First-principles data

orthorhombic TaRuS4 (space group Pmn21); r2SCAN+rVV10; monolayer total magnetic moment 0.82 μB per formula unit; single-layer thickness (outermost atoms, center to center) 3.30 Å; single-layer strain on separation from the parent crystal -0.4 %; bulk layer spacing d 5.90 Å; shortest interlayer contact distance d_min 3.43 Å
rhombohedral Mn3CrO8 (space group R-3m); r2SCAN+U+rVV10; monolayer total magnetic moment 11 μB per formula unit; single-layer thickness (outermost atoms, center to center) 1.90 Å; single-layer strain on separation from the parent crystal -0.2 %; bulk layer spacing d 4.40 Å; shortest interlayer contact distance d_min 3.01 Å
monoclinic GeIrSe4 (space group C2/m); r2SCAN+rVV10; monolayer total magnetic moment 0.46 μB per formula unit; single-layer thickness (outermost atoms, center to center) 2.91 Å; bulk layer spacing d 5.60 Å; shortest interlayer contact distance d_min 3.52 Å
MnTiTe4 (space group P2/m); r2SCAN+rVV10; monolayer total magnetic moment 3.32 μB per formula unit; single-layer thickness (outermost atoms, center to center) 3.37 Å; bulk layer spacing d 6.68 Å; shortest interlayer contact distance d_min 3.98 Å
monoclinic Au3Sb2F18 (space group P21/c); r2SCAN+rVV10; monolayer total magnetic moment 0.00 μB per formula unit; single-layer thickness (outermost atoms, center to center) 8.50 Å; bulk layer spacing d 7.84 Å; shortest interlayer contact distance d_min 2.76 Å
rhombohedral LiCr3Cl8 (space group R-3m); r2SCAN+U+rVV10; monolayer total magnetic moment 11 μB per formula unit; single-layer thickness (outermost atoms, center to center) 3.01 Å; single-layer strain on separation from the parent crystal 0.0 %; bulk layer spacing d 5.76 Å; shortest interlayer contact distance d_min 3.65 Å
monoclinic NbV2S6 (space group C2/m); r2SCAN+rVV10; monolayer total magnetic moment 2.65 μB per formula unit; single-layer thickness (outermost atoms, center to center) 2.95 Å; single-layer strain on separation from the parent crystal 0.0 %; bulk layer spacing d 5.97 Å; shortest interlayer contact distance d_min 3.52 Å
triclinic C10H16CaCuO10 (space group P-1); r2SCAN+rVV10; monolayer total magnetic moment 1 μB per formula unit; single-layer thickness (outermost atoms, center to center) 8.97 Å; bulk layer spacing d 7.87 Å; shortest interlayer contact distance d_min 2.02 Å
monoclinic VTeSe (space group C2/m); r2SCAN+rVV10; monolayer total magnetic moment 1.37 μB per formula unit; single-layer thickness (outermost atoms, center to center) 3.28 Å; bulk layer spacing d 6.52 Å; shortest interlayer contact distance d_min 3.87 Å
rhombohedral PaOI2 (space group R3m); r2SCAN+rVV10; monolayer total magnetic moment 1 μB per formula unit; single-layer thickness (outermost atoms, center to center) 4.76 Å; single-layer strain on separation from the parent crystal 0.0 %; bulk layer spacing d 8.24 Å; shortest interlayer contact distance d_min 4.15 Å
Zr3NbS8 (space group R-3m); r2SCAN+rVV10; monolayer total magnetic moment 0.99 μB per formula unit; single-layer thickness (outermost atoms, center to center) 2.95 Å; single-layer strain on separation from the parent crystal 0.0 %; bulk layer spacing d 5.97 Å; shortest interlayer contact distance d_min 3.65 Å
monoclinic V2Se3S (space group Pm); r2SCAN+rVV10; monolayer total magnetic moment 2.16 μB per formula unit; single-layer thickness (outermost atoms, center to center) 3.11 Å; bulk layer spacing d 5.91 Å; shortest interlayer contact distance d_min 3.44 Å
triclinic Fe7Sb10O18Cl8 (space group P-1); r2SCAN+U+rVV10; monolayer total magnetic moment 4 μB per formula unit; single-layer thickness (outermost atoms, center to center) 5.28 Å; bulk layer spacing d 7.33 Å; shortest interlayer contact distance d_min 3.37 Å
rhombohedral FeBr3 (space group R-3); r2SCAN+U+rVV10; monolayer total magnetic moment 5 μB per formula unit; single-layer thickness (outermost atoms, center to center) 2.94 Å; single-layer strain on separation from the parent crystal 0.2 %; bulk layer spacing d 6.14 Å; shortest interlayer contact distance d_min 3.82 Å
monoclinic UTiSe4 (space group P2/m); r2SCAN+rVV10; monolayer total magnetic moment 2 μB per formula unit; single-layer thickness (outermost atoms, center to center) 3.09 Å; single-layer strain on separation from the parent crystal 0.0 %; bulk layer spacing d 6.07 Å; shortest interlayer contact distance d_min 3.65 Å
triclinic CuPt2F12 (space group P-1); r2SCAN+rVV10 (remark: The free layer's work function lies outside the usual range, so it may be wrong); monolayer total magnetic moment 3 μB per formula unit; single-layer thickness (outermost atoms, center to center) 6.98 Å; bulk layer spacing d 7.85 Å; shortest interlayer contact distance d_min 2.75 Å
triclinic C20H20MnN2O8 (space group P-1); r2SCAN+rVV10; monolayer total magnetic moment 5 μB per formula unit; single-layer thickness (outermost atoms, center to center) 5.37 Å; bulk layer spacing d 4.22 Å; shortest interlayer contact distance d_min 1.87 Å
monoclinic MnNbTe4 (space group P2/m); r2SCAN+rVV10; monolayer total magnetic moment 4.01 μB per formula unit; single-layer thickness (outermost atoms, center to center) 3.44 Å; bulk layer spacing d 6.39 Å; shortest interlayer contact distance d_min 3.74 Å
trigonal V3OI7 (space group P3m1); r2SCAN+U+rVV10; monolayer total magnetic moment 6 μB per formula unit; single-layer thickness (outermost atoms, center to center) 3.36 Å; single-layer strain on separation from the parent crystal 0.0 %; bulk layer spacing d 6.77 Å; shortest interlayer contact distance d_min 4.06 Å
orthorhombic NiBrCl (space group Pmn21); r2SCAN+U+rVV10; monolayer total magnetic moment 2 μB per formula unit; single-layer thickness (outermost atoms, center to center) 2.91 Å; single-layer strain on separation from the parent crystal 0.0 %; bulk layer spacing d 5.97 Å; shortest interlayer contact distance d_min 3.77 Å
orthorhombic CrOCl (space group Pmmn); r2SCAN+U+rVV10; monolayer total magnetic moment 3 μB per formula unit; single-layer thickness (outermost atoms, center to center) 5.07 Å; single-layer strain on separation from the parent crystal 0.0 %; bulk layer spacing d 7.71 Å; shortest interlayer contact distance d_min 3.64 Å
triclinic KAg2MnBr8 (space group P-1); r2SCAN+U+rVV10; monolayer total magnetic moment 4 μB per formula unit; single-layer thickness (outermost atoms, center to center) 3.37 Å; bulk layer spacing d 6.02 Å; shortest interlayer contact distance d_min 2.99 Å
monoclinic PdIrSe4 (space group P2/m); r2SCAN+rVV10; monolayer total magnetic moment 0.99 μB per formula unit; single-layer thickness (outermost atoms, center to center) 2.72 Å; bulk layer spacing d 4.97 Å; shortest interlayer contact distance d_min 2.92 Å
FeBr2 (space group C2/m); r2SCAN+U+rVV10; monolayer total magnetic moment 4 μB per formula unit; single-layer thickness (outermost atoms, center to center) 2.99 Å; single-layer strain on separation from the parent crystal 0.0 %; bulk layer spacing d 6.22 Å; shortest interlayer contact distance d_min 3.89 Å
hexagonal LaBr2 (space group P63/mmc); r2SCAN+rVV10; monolayer total magnetic moment 1 μB per formula unit; single-layer thickness (outermost atoms, center to center) 3.86 Å; single-layer strain on separation from the parent crystal 0.0 %; bulk layer spacing d 6.93 Å; shortest interlayer contact distance d_min 3.88 Å
monoclinic MnTaS4 (space group P2/m); r2SCAN+rVV10; monolayer total magnetic moment 3.87 μB per formula unit; single-layer thickness (outermost atoms, center to center) 2.85 Å; single-layer strain on separation from the parent crystal 0.0 %; bulk layer spacing d 5.76 Å; shortest interlayer contact distance d_min 3.54 Å
VS2 (space group R3m); r2SCAN+rVV10; monolayer total magnetic moment 1 μB per formula unit; single-layer thickness (outermost atoms, center to center) 2.96 Å; single-layer strain on separation from the parent crystal 0.0 %; bulk layer spacing d 6.06 Å; shortest interlayer contact distance d_min 3.60 Å
monoclinic RhSnS4 (space group C2/m); r2SCAN+rVV10; monolayer total magnetic moment 0.74 μB per formula unit; single-layer thickness (outermost atoms, center to center) 2.83 Å; bulk layer spacing d 5.35 Å; shortest interlayer contact distance d_min 3.36 Å
monoclinic MnSnTe4 (space group P2/m); r2SCAN+rVV10; monolayer total magnetic moment 2.86 μB per formula unit; single-layer thickness (outermost atoms, center to center) 3.39 Å; bulk layer spacing d 6.29 Å; shortest interlayer contact distance d_min 3.63 Å
InVI4 (space group C2/m); r2SCAN+U+rVV10; monolayer total magnetic moment 2.29 μB per formula unit; single-layer thickness (outermost atoms, center to center) 3.45 Å; single-layer strain on separation from the parent crystal 0.0 %; bulk layer spacing d 6.75 Å; shortest interlayer contact distance d_min 4.19 Å
CrAsSe4 (space group C2/m); r2SCAN+rVV10; monolayer total magnetic moment 2.5 μB per formula unit; single-layer thickness (outermost atoms, center to center) 2.97 Å; bulk layer spacing d 5.82 Å; shortest interlayer contact distance d_min 3.52 Å
monoclinic Mn2NbS6 (space group C2/m); r2SCAN+rVV10; monolayer total magnetic moment 5.35 μB per formula unit; single-layer thickness (outermost atoms, center to center) 2.97 Å; bulk layer spacing d 5.90 Å; shortest interlayer contact distance d_min 3.51 Å